First-principles data

According to PBEsol ΔSCF on r2SCAN+rVV10 geometries, a C atom (bonded to H and 2 C, and to Ir of the surface) of intact adsorbed acetylacetone (enol) on Ir(111), with a quarter layer of O in fcc hollows (2×2) (coverage 0.98 per nm²) (remark: not checked against measurements; a bond of the surface opens) has a core-level C 1s binding-energy shift (relative to C bonded to H and 2 C in gaseous Hacac, after adding the adsorbate-free surface's work function) of -0.95 eV.
According to PBEsol ΔSCF on r2SCAN+rVV10 geometries, a C atom (in C7H19HfN2O; bonded to 2 H, N and C; one of 2 alike) of the adsorbed product of the step O-Hf(NEtMe)3* + MeOH → O-Hf(NEtMe)2(OMe)* + HNEtMe (earlier: Hf(NEtMe)4 binds at O-H and loses NEtMe as HNEtMe) on silanol-terminated SiO2 (α-cristobalite, (101) face) with 4.9 single ≡Si–OH sites per nm² (coverage 0.61 per nm²) (remark: not checked against measurements; the product may have lower forms) has a C 1s binding energy shift relative to C bonded to 2 H, N and C in gas-phase Hf(NEtMe)4 of -0.31 eV.